r2SCAN+rVV10 predicts that Ti4NiBe (P4/mmm) has a bulk modulus B of 137 GPa, a modulus of rigidity (G) of 66 GPa and a Young modulus of 170 GPa.
r2SCAN meta-GGA predicts that TaPbSrTlO$_6$ (No. 146) has a computed energy band gap of 0.9 eV.
r2SCAN+U predicts that monoclinic Na3CoGeO5 (P21) has an E$_{form}$ of -1.8 eV atom⁻¹.
Measurements on Fe2O3 (phase not stated) find a saturation moment per atom of 0.48 μB (saturation moment at 0 K, printed per Fe atom, ferromagnetic form). r2SCAN+U predicts that Fe2O3 (Ibca) has a total magnetic moment per atom of 0.0 μ_B/atom.